First-principles data

Q: What does r2SCAN on HSE06 geometries give for Ge on Si's site next to Zr on Si's site in alpha-quartz SiO2 in P3221 (charge -1, spin 1/2, about C1 symmetry, nucleus: O with 1 Si at 1.61 Å, 1 Ge at 1.95 Å and 1 Zr at 2.57 Å, 1.95 Å from the atom with the most spin) (remark: a lower, rearranged state exists)?
A: The ¹⁷O quadrupole coupling constant is 3.80 MHz and the ∫(ρ↑ − ρ↓) dV over the atom's Voronoi cell is 0.159 electrons.

Q: What does r2SCAN on HSE06 geometries give for a Cu interstitial next to N on the O site in α-Al2O3 in R-3c, #167 (charge +2, spin 1, about C1 symmetry, nucleus: O with 4 Al at 1.86 to 1.99 Å, 4.59 Å from the atom with the most spin)?
A: The ¹⁷O quadrupole coupling constant is 2.28 MHz and the ∫(ρ↑ − ρ↓) dV over the atom's Voronoi cell is 0.024 electrons.